Calculated properties

Task: estimate the LDA on r2SCAN+rVV10 geometries result for a substrate-free (0001) slab of 6 cation planes cut from hexagonal La$_2$O$_3$ (space group P-3m1) (indexed on a 3.9 × 3.9 × 6.1 Å cell, 2×2 cell, bare, doped with 1 Hf for La and 1 N for O per 53 Å² cell, dopants in the second cation layer) (remark: the same calculation in r2SCAN+rVV10 missed its lab check).
Answer: segregation energy from the film's middle (negative if favorable) -0.407 eV per Hf